1. the reaction CH3C(CH)CH3* → CH3C(C)CH3* + H* on Al-terminated D023-ZrAl3(110): rev-vdW-DF2 transition-state C–H bond length for the bond being broken 1.65 Å, ν_imag of the transition state (magnitude, slab frozen) 947 cm^-1, net QTAIM charge on the adsorbate in the transition state -1.85 e, ZPE difference between transition state and initial state -0.19 eV
2. acetic acid adsorbed on fluorinated monoclinic ZrO2(001), with 7.5 bridging F per nm², coverage 0.93 per nm², intact: r2SCAN+rVV10 q_ads (Bader, net) 0.03 e, change in vacuum level on adsorption -0.78 eV
3. aqueous-phase [Hf(C₃H₂O₄)₂(OH)(H₂O)₂]−, pentagonal bipyramidal, singlet, ligand bound by 4 carboxyl O; ligand, in any protonation state: malonate: B3LYP-D4/C-PCM with no outer waters highest ν_harm 3870 cm^-1
4. SiO2 in P3121, cleavage on the (01-11) plane, α-quartz structure, cut between atomic planes 0.94 Å apart, with O outermost on both sides: DFT-r2SCAN (remark: the indices depend on the axes' setting, which may be turned 180° about c from the usual one) decohesion energy without relaxation at a separation of 0.15 Å beyond the equilibrium interplanar spacing 0.255 J/m², decohesion energy without relaxation at a separation of 0.3 Å beyond the equilibrium interplanar spacing 0.815 J/m², decohesion energy without relaxation at a separation of 0.45 Å beyond the equilibrium interplanar spacing 1.482 J/m², decohesion energy without relaxation at a separation of 0.6 Å beyond the equilibrium interplanar spacing 2.154 J/m², decohesion energy without relaxation at a separation of 0.8 Å beyond the equilibrium interplanar spacing 2.976 J/m², decohesion energy without relaxation at a separation of 1.05 Å beyond the equilibrium interplanar spacing 3.834 J/m²
5. a-InGaZnO (In:Ga:Zn = 1:3:2), H atom (neighbours Ga at 1.67 Å (which has 4 O), In at 2.12 Å (4 O); nearest O at 2.55 and 2.66 Å) at an O vacancy holding one H (charge 0; as H on metal; the missing O was bonded to 1 In and 2 Ga; nearest metals Ga at 1.7 Å, In at 2.2 Å, Ga at 2.8 Å, Ga at 2.8 Å and Ga at 3.3 Å): HSE06 on r2SCAN geometries (remark: not checked against measurements; a learned potential made the glass; this form is never the stable one in HSE06) ¹H isotropic hyperfine coupling constant 6.9 MHz, ¹H A-tensor principal value (smallest by absolute value) 4.7 MHz, second-strongest principal hyperfine coupling to the hydrogen-1 nucleus 4.8 MHz, ¹H HFCC (largest-magnitude principal component) 11.1 MHz
6. cubic Y2O3 in Ia-3, N on O's site next to a vacancy of O, charge +2, spin 1/2, about C1 symmetry, nucleus: O with 4 Y at 2.24 to 2.34 Å, 3.23 Å from the atom with the most spin: PBEsol on HSE06 geometries a_iso(¹⁷O) -0.94 MHz, anisotropic ¹⁷O hyperfine coupling constant b (A∥ = a + 2b) -1.98 MHz, e²qQ/h for ¹⁷O -0.61 MHz, local spin population from Voronoi analysis 0.011 electrons
7. amorphous InZnO_x (In/Zn = 5/1), random O atom, defect-free: LAK with a full core hole on r2SCAN geometries (remark: such values missed their lab check; a learned potential made the glass) mean O K-edge absorption onset over 56 sites (cross-section threshold 0.25 Mb, 1 eV broadening, calibrated to the measured ZnO peak) 531.43 eV, 56-site minimum of the O K-shell photoabsorption threshold E_th (0.25 Mb crossing, 1 eV smearing, calibrated to the experimental ZnO peak position) 530.73 eV, photon energy at which the O K-edge absorption cross-section rises to 0.25 Mb (highest of 56 sites, 1 eV broadening, calibrated on the experimental ZnO peak) 532.03 eV, O K-edge NEXAFS onset scatter (1σ, N = 56 sites) 0.30 eV, O K-edge XANES onset at 0.25 Mb (mean of the 3 sites with 2 In and 2 Zn nearest neighbours, broadened by 1 eV, energy scale aligned to the measured ZnO peak) 531.57 eV, 17-site average of the K-shell photoabsorption threshold E_th of O in 3-fold In coordination (0.25 Mb crossing, 1 eV smearing, calibrated to the experimental ZnO peak position) 531.17 eV
8. bare (100)-oriented copper surface, C atom (bonded to O and Mo, and to 2 Cu of the surface; one of 2 alike) of intact adsorbed Mo(CO)6, coverage 0.99 per nm²: r2SCAN on r2SCAN+rVV10 geometries (remark: at best metastable, as a reacted form is lower) Bader charge on C in the ground state 0.47 e, Bader charge of C with the core hole (hole charge included) -0.28 e, Bader electron gain ΔN of the adsorbate in response to core ionization (overestimates the transferred charge) 1.21
9. monoclinic HfO₂ in P2₁/c, Y_{Hf}-N_{O} associate, charge +3, spin 1/2, on the O site with 3 Hf at a mean 2.08 Å, about C1 symmetry, nucleus: Hf with 7 O at 2.03 to 2.31 Å, 3.08 Å from the atom with the most spin: DD-PBE0 on HSE06 geometries local spin population from Voronoi analysis 0.009 electrons
10. dissociation of adsorbed CH₃CH₂OH into adsorbed CH₃CHOH and H on C₆H₆-precovered Mo(110) (1.7 C₆H₆ per nm²), 1.75 nm² cell: harmonic transition-state theory on RPBE//rev-vdW-DF2 (remark: the reactant is unbound in this method, so this means little) log10(k_f/s⁻¹) at 200 °C 4.6, log10(k_f/s⁻¹) at 300 °C 6.0, log10(k_f/s⁻¹) at 400 °C 7.0
11. tetragonal Ti₂N in P4₂/mnm, V impurity, rich limits set by the pure elements or spontaneous vacancies, ignoring other compounds: DFT-r2SCAN (remark: this method missed its lab check) Q (V_Ti mechanism, equilibrium, Ti-rich, from the most stable site) 6.44 eV, Q (V_Ti mechanism, equilibrium, N-rich, from the most stable site) 4.24 eV
12. amorphous GaZnO_x (Ga/Zn = 1/5), O atom (bonded to 1 Ga and 2 Zn at 1.87 to 1.95 Å), defect-free, quenched sample 7: r2SCAN with semicore states (remark: such values missed their lab check; a learned potential made the glass) ¹⁷O quadrupole coupling constant (C_Q) 4.62 MHz
13. zinc-blende Si₀.₅Ge₀.₅ in F4̄3m, Cd_{Si} center, an ordered alloy, charge -1, spin 1/2, about Cs symmetry, nucleus: Si with 4 Ge at 2.39 to 2.41 Å, 6.2 Å from the atom with the most spin, mean of 2 alike: DFT-HSE06 (remark: sensitive to the k-mesh; the isotropic part lacks core polarization) ²⁹Si a_iso -10.1 MHz, anisotropic part b of the silicon-29 hyperfine interaction (where A∥ = a + 2b) -3.67 MHz
14. wurtzite AlN, V_{N}-Ca_{Al} associate, charge -2, atom: Ca with 4 N at 2.22 to 2.96 Å and 1 Al at 2.82 Å, part of the defect: PBEsol ΔSCF on r2SCAN geometries (remark: such values missed their lab check, which had only other elements) Ca 2p core-level binding energy shift relative to substitutional Ca on the Al site in charge state -1 -1.09 eV
15. quartz-type GeO₂, N_{O}-Hf_{Ge} associate, charge +1, spin 1, about C1 symmetry, nucleus: Ge with 3 O at 1.73 Å and 1 N at 1.90 Å, 1.9 Å from the atom with the most spin: DFT-HSE06 C_Q(⁷³Ge) -20.4 MHz, η_Q 0.73, local spin population from Voronoi analysis 0.000 electrons, l = 0 projected spin population in the atom's PAW sphere -0.010 electrons, p-orbital spin population in the atom's PAW sphere -0.019 electrons, d-orbital spin population in the atom's PAW sphere 0.012 electrons
16. Si(100)-(2×1), with one Cl on each dimer atom, etch step (*Si)2(*SiCl)SiCl + HCl(g) → (*Si)(*SiCl)SiCl2 + *SiH (HCl breaking the Si-Si back bond; doped with P; P in place of a subsurface Si, two bonds from the site), 1.18 nm² cell: HSE06-D3(BJ)//r2SCAN+rVV10 (remark: not checked against measurements; a state is metallic, and so sensitive to the k-mesh; its electronic state is in doubt) initial-state adsorption energy E_ad (negative for binding) -0.13 eV, reaction energy ΔE at the best site identified (product minus isolated reactants) 0.15 eV
17. 4H-SiC in P63mc, vanadium (V, which isn't a vacancy) on Si's site next to a vacancy of Si, 4H polytype, charge -2, spin 1/2, on the hexagonal site of Si and the quasi-cubic site of Si, about C1 symmetry, nucleus: Si with 4 C at 1.82 to 1.91 Å, 1.82 Å from the atom with the most spin: PBEsol on HSE06 geometries (remark: the ground state is unsure; the isotropic part lacks core polarization) ²⁹Si a_iso 18.4 MHz, anisotropic part b of the silicon-29 hyperfine interaction (where A∥ = a + 2b) 0.34 MHz
18. a-InGaZnO (In:Ga:Zn = 3:1:1), O atom (bonded to 2 In, 1 Ga and 1 Zn; 2.94 Å from the defect) at an O vacancy holding one H (charge -1; as H on metal; the missing O was bonded to 2 In and 2 Zn; nearest metals Zn at 1.7 Å, Zn at 1.9 Å, In at 2.4 Å, Zn at 2.5 Å and Ga at 3.2 Å): LAK on r2SCAN geometries (remark: such values missed their lab check; a learned potential made the glass; it may ionize in a larger cell; metals trap two of the electrons, and in HSE06 such forms are almost never as stable as charge +1; includes a lasting rearrangement of the glass) ¹⁷O quadrupole coupling constant (C_Q) 1.51 MHz
19. zinc-blende GaAs, V_{Ga}-Te_{As} associate, charge 0, spin 1, about C3v symmetry, nucleus: Ga with 4 As at 2.44 to 2.47 Å, 2.44 Å from the atom with the most spin, mean of 3 alike: PBEsol on HSE06 geometries (remark: the ground state is unsure; probably depends on the cell's size) local spin population from Voronoi analysis 0.010 electrons
20. an extra Nb atom in amorphous W39Si23N38, relaxed from the largest voids, mean over sites: RPBE on r2SCAN geometries (remark: the same calculation in r2SCAN missed its lab check; a learned potential made the glass; the glass settled further at some sites; other atoms move most in some hops; single hops understate the barrier to diffusion) lowest hopping barrier (single jump) 1.63 eV
21. breaking by water, helped by NH₃, of the Si-Si bond of an edge Si(OH)₂-Si on a ten-atom silicon cage capped with H (a (100)-face cluster model of silicon), in aqueous solution, 3 further explicit waters, etchant at 1 mol/L, associative path: LC-ωPBE-D3(BJ)/SMD//B3LYP-D4 (remark: this method missed its lab check; the change with temperature is unreliable) log10(k_Eyring/s⁻¹) per bond at 80 °C with 1 mol/L etchant 3.7
22. HfC in Fm-3m, In migration by the vacancy mechanism, on C's site, paired with a vacancy of C, rich limits set by the pure elements or spontaneous vacancies, ignoring other compounds: RPBE on r2SCAN geometries (remark: the same calculation in r2SCAN missed its lab check; diffusion in real samples may be far faster) activation energy of diffusion with equilibrium vacancies, Hf-rich 3.31 eV, activation energy of diffusion with equilibrium vacancies, C-rich 4.43 eV
23. OH⁻-induced Si–Si cleavage of SiF₃-SiH₂SiH₃ in water (cluster model for Si), 3 further explicit waters, etchant at 1 mol/L, associative path: DLPNO-CCSD(T)/CBS//B3LYP-D4 plus ωB97M-V/SMD solvation (remark: this method missed its lab check; the change with temperature is unreliable) log10(k_Eyring/s⁻¹) per bond at 80 °C with 1 mol/L etchant 3.4
24. corundum (Al₂O₃), N_{O}-Hf_{Al} associate, in its lowest form at each charge: DFT-HSE06 (remark: not checked against measurements) minimum principal component of the elastic dipole tensor for q = 0 (positive = expansive) 16.9 eV, intermediate eigenvalue of the elastic dipole tensor in charge state 0 (positive for lattice expansion) 20.6 eV, largest principal value of the elastic dipole tensor in charge state 0 (positive for lattice expansion) 22.2 eV
25. one P atom on unsupported pristine monolayer WSe₂ in the 1H phase: RPBE-D3(0) on r2SCAN+rVV10 geometries (remark: barely checked against measurements; a lower state that displaces an atom of the sheet isn't counted) energy released on binding the free atom at its most stable site 0.54 eV
26. extra Y atom in organosilicate glass (SiCOH) with CH₂ as a quarter of its bridges, mean over cells' lowest sites: PBEsol on r2SCAN geometries (remark: not checked against measurements; the glass is a bond-switching model) ε(3+/+) − E_v 1.14 eV, ε(+/0) − E_v 3.79 eV
27. a-InGaZnO (In:Ga:Zn = 2:3:1), defect-free, quenched sample 4: r2SCAN ΔSCF (remark: such values missed their lab check; a learned potential made the glass) change in mean BE(O 1s) − mean BE(In 3d) vs. crystalline In₂O₃ 0.11 eV, change in the site-averaged binding-energy spacing ΔE_B(O 1s − Ga 2p) on going from crystalline β-Ga₂O₃ to the sample -0.17 eV, change in mean BE(O 1s) − mean BE(Zn 2p) vs. crystalline ZnO -0.14 eV
28. interface between SiO₂ and Si(001) in model 3, Si dangling bond (backed by three Si, a centre of the Pb family) near the interface, 0.9 Å into the Si from interface 1, total charge 0, reaction: Si-H + H2O → Si-OH + H2: r2SCAN+rVV10 + transition-state theory with a kT/h prefactor (remark: one path at one site in one model; not checked against measurements) log10 of the ZPE-corrected reverse rate constant in s⁻¹ at 125 °C -9.3, log10 of the ZPE-corrected reverse rate constant in s⁻¹ at 400 °C 0.0
29. Nb4N3 in I4/mmm, F migration by the interstitial mechanism, at rest F takes a site of N and pushes that atom out: PBEsol on rescaled r2SCAN geometries (remark: not checked against measurements; the lowest interstitial has a host atom off its site, which may take a high barrier to reach) migration barrier for 3D diffusion without ZPE correction 3.22 eV, energy barrier to diffusion in 3D with zero-point vibrational energy from r2SCAN 3.24 eV
30. ZnSnO₃ in non-crystalline form, reaction Zn-O + H2 → Zn-H + H-O of one molecule with one Zn-O bond, at one 2.07 Å bond picked for a low transition state, with the attacked Zn bonded to 4 O, and the leaving O to 3 Zn and 1 Sn at angles of 97°, 111° and 125° to the bond: r2SCAN on r2SCAN+rVV10 geometries (remark: barely checked against measurements; a learned potential made the glass; other bonds change too; probably about 0.2 eV too low, to judge by coupled cluster on molecules; the search is unsure in glasses with a metal; reducing the cations instead may be far more favourable) energy barrier relative to the most stable pre-reaction complex at the bond 0.34 eV
31. C at the coincidence interface of Ir(111) with N-terminated TiN(111), one solute atom per 1.02 nm², matched at 16:13 surface cells, rotated by 13.9°, TiN strained by 0.8% and 0.8%: DFT-r2SCAN (remark: this method missed its lab check; an idealized interface, with no sites tried inside the TiN) Rice-Wang change in cleavage work per impurity atom (negative when embrittling), impurity left on the TiN side of the cleaved interface 0.37 eV, change in work of separation per unit area, solute on the TiN fracture surface 0.06 J/m²
32. layered hexagonal (held flat) AlN with In on 12.5% of the cation sites and Gd on 12.5% of the cation sites, stress-free, one quasi-random Al36In6Gd6N48 cell: HSE06 on r2SCAN+rVV10 geometries (remark: this method missed its lab check; 4f levels left out) calculated bandgap (counting any defect levels) 2.99 eV